DFT results

compound & case & theory & remark & shortest Ru-O bond distance [Å] & maximum Ru–O bond length [Å] & distance from Ru to the nearest surface Ti atom [Å] & Ru-Ti bond length to surface (max) [Å] & vertical offset Δz from the highest non-H atom of the pre-adsorption surface [Å] \\
\hline
adsorbate-free Ti(0001) & Ru atom (in O2Ru; bonded to 2 O, and to 2 Ti of the surface) of reacted RuO4 (split into ORu (on Ti) and 3 × O (on Ti)), surface coverage 0.84 nm⁻² & r2SCAN+rVV10 & other products may be lower & 2.11 & 2.15 & 2.28 & 2.30 & 1.5 \\